compound & space group & case & method & remark & mean LTC at 300 K (phonon Boltzmann equation, machine-learned force field) [W/mK] & largest eigenvalue of the κ$_{l}$ tensor at 300 K (MLIP + BTE) [W/mK] & lattice thermal conductivity along the least conductive direction at 300 K (BTE, machine-learned potential) [W/mK] & κ$_{ph}$ anisotropy ratio (max/min, 300 K, MLFF + BTE) & MLIP-BTE average κ$_{lat}$ at 300 K with no isotope scattering [W/mK] & MLIP lattice thermal conductivity in the a direction at 300 K from the phonon BTE [W/mK] \\
\hline
Sr3LaO4 & P4/mmm & temperature: 300 & Boltzmann equation in PET-MAD, on a structure that the potential relaxed and DFT didn't & without scattering by electrons; metallic, and in good metals electrons carry most of the heat; the lattice part leaves out scattering by electrons, so may be too high & 6.64 & 7.04 & 6.44 & 1.09 & 6.66 & 6.44 \\